First-principles data

r2SCAN gives an In atom (bonded to 6 O and 1 H; to 6 O without the defect; 2.04 Å from the defect) at interstitial H (charge -1; as H on metal; nearest metals In at 1.9 Å, In at 2.0 Å, Ga at 2.8 Å, In at 3.0 Å and In at 3.1 Å) in amorphous oxide with a metal composition of In:Ga:Zn = 4:1:1 (remark: such values missed their lab check, which had only other elements; a learned potential made the glass; usually not the lowest form at this charge; the sign means little, as η is near 1) a quadrupole coupling C_Q of ¹¹⁵In of 186 MHz and a field-gradient asymmetry η of 0.91. r²SCAN-D4//ωB97X-D3(BJ) gives gaseous Si(NHtBu) (name: (tert-butylamido)silicon) (remark: not checked against measurements; a ground state's spin is unsure; the ion is at best metastable) an adiabatic electron affinity of 0.22 eV and an anion vertical detachment energy of 0.46 eV.